HSE06 on r2SCAN geometries predicts that an O atom (bonded to 2 In and 2 Zn; 3.83 Å from the defect) at an O vacancy holding two H (charge +2; as one H on metal and a hydroxyl; the missing O was bonded to 3 In and 1 Zn; nearest metals Zn at 1.7 Å, In at 2.0 Å, In at 2.6 Å, In at 3.0 Å and In at 3.6 Å) in amorphous In-Zn mixed oxide with a molar In-to-Zn ratio of 1:3 (remark: such values missed their lab check; a learned potential made the glass) has a ¹⁷O NMR quadrupolar coupling parameter C_Q of 2.40 MHz.
DFT (r2SCAN) predicts that an O atom (bonded to 2 In and 2 Zn at 1.98 to 2.35 Å) in amorphous oxide with a metal composition of In:Ga:Zn = 5:1:3 (defect-free, melt-quenched sample 5) (remark: such values missed their lab check; a learned potential made the glass) has a ¹⁷O NMR quadrupolar coupling parameter C_Q of 2.88 MHz and an EFG asymmetry parameter η of 0.23.